First-principles data

Task: estimate the PBEsol result for Ni substituting for Al in Sr3Al2As4 in C2/c (1 in 8).
Answer: total magnetization of the cell 0.992 Bohr magnetons and largest local spin magnetic moment μ_spin 0.432 Bohr magnetons